Calculated properties

Task: estimate the r²SCAN+rVV10 result for the (100) surface plane of WSe2 (C2/m, monoclinic).
Answer: surface energy 0.18 J/m²

Q: What does r²SCAN give for the (102) surface plane of CaMgSi (Pnma, orthorhombic)?
A: The surface energy is 0.97 J/m².

Q: What does r²SCAN+rVV10 give for the (111) surface plane of RbTlGa2Te3 (P2/m, monoclinic)?
A: The surface energy is 0.33 J/m².

Task: estimate the r²SCAN result for the (113) surface of Sc4Rh3Ir (P4/mmm).
Answer: surface energy 2.01 J/m²

Task: estimate the r²SCAN result for the (151) surface plane of Sc5Ta2B13 (Cmcm, orthorhombic).
Answer: surface energy 2.74 J/m²

Q: What does r²SCAN give for the (012) surface of Ag2Au (Immm)?
A: The surface energy is 0.99 J/m².

Task: estimate the r²SCAN+rVV10 result for the (011) surface plane of Sr2ZnAs2 (Ibam, orthorhombic).
Answer: surface energy 0.76 J/m²

Task: estimate the r²SCAN result for the (11-21) surface plane of Mg7Cd3Se2S8 (P3m1, trigonal).
Answer: surface energy 0.59 J/m²

Task: estimate the r²SCAN result for the (103) surface plane of GdMnNi2Cu2 (Imm2, orthorhombic).
Answer: surface energy 1.64 J/m²

Q: What does r²SCAN+rVV10 give for the (211) surface plane of CsPbF3 (Amm2, orthorhombic)?
A: The surface energy is 0.26 J/m².

Q: What does r²SCAN+rVV10 give for the (01-11) surface plane of CsBe2SbF8 (P-3, trigonal)?
A: The surface energy is 0.22 J/m².

Task: estimate the r²SCAN result for the (111) surface plane of NiAlGe (F-43m, cubic) (spin-restricted).
Answer: surface energy 1.42 J/m²

Q: What does r²SCAN+U give for the (211) surface plane of ErZrRu2 (Fm-3m, cubic)?
A: The surface energy is 2.25 J/m².

Q: What does r²SCAN give for the (10-11) surface of V2Mo6MnFe (R3m)?
A: The surface energy is 2.88 J/m².

Task: estimate the r²SCAN+rVV10 result for the (100) surface plane of Cs2CdGeSe4 (Pca21, orthorhombic).
Answer: surface energy 0.44 J/m²

Q: What does r²SCAN give for the (211) surface plane of MgPdAs (I4/mmm, tetragonal)?
A: The surface energy is 0.40 J/m².

Task: estimate the r²SCAN+U+rVV10 result for the (021) surface plane of Rb2WOF6 (Cm, monoclinic).
Answer: surface energy 0.19 J/m²

Q: What does r²SCAN+rVV10 give for the (100) surface plane of IrPSe (P213, cubic)?
A: The surface energy is 1.76 J/m².

Task: estimate the r²SCAN+rVV10 result for the (0001) surface plane of GeSbTe (P-3m1, trigonal).
Answer: surface energy 0.15 J/m²

Q: What does r²SCAN give for the (30-1) surface plane of Zn2Sn2AsP3 (C2, monoclinic)?
A: The surface energy is 0.82 J/m².

Task: estimate the r²SCAN+rVV10 result for the (211) surface of La3Ag (Pm-3m) (remark: perhaps lowered by a distortion).
Answer: surface energy 0.80 J/m²

Task: estimate the r²SCAN result for the (100) surface plane of cubic SrMoO3.
Answer: surface energy 1.31 J/m²

Task: estimate the r²SCAN result for the (100) surface plane of TaO (Pm-3m, cubic).
Answer: surface energy 1.81 J/m²

Task: estimate the r²SCAN+rVV10 result for the (21-32) surface plane of Mo5Ru (P-3m1, trigonal).
Answer: surface energy 3.24 J/m²